{"formula": "non-crystalline Ta2O5 with 4.7 surface OH per nm²", "case": "reaction O-Hf(C5H5)(NMe2)2* + H2O → O-Hf(C5H5)(NMe2)(OH)* + HNMe2 (co-reactant's ligand exchange; following O-H* + HfCp(NMe2)3 → O-Hf(C5H5)(NMe2)2* + HNMe2; the grafted Hf is bonded to one O of the surface), lateral cell area of 1.27 nm²", "xc": "rev-vdW-DF2//r2SCAN+rVV10", "remark": "r2SCAN+rVV10 missed its lab check on barriers; a higher saddle may lie on the way; a lower path may exist; one patch of a glass that a learned potential made; the barrier may be largely the molecule's release from another site", "activation barrier (from the adsorbed state) [eV]": 0.51, "transition-state energy (relative to the separated reactants) [eV]": -0.17}
{"formula": "gas-phase reaction HfCl3(OiPr) → HfHCl3 + Me2CO", "xc": "transition-state theory on ωB97M(2)//ωB97M-V", "remark": "not checked against measurements; the saddle lies below the separated products", "log10 of the high-pressure rate constant in s⁻¹ (200 °C)": -10.4, "log10 of the high-pressure rate constant in s⁻¹ (300 °C)": -5.4, "log10 of the high-pressure rate constant in s⁻¹ (400 °C)": -2.5}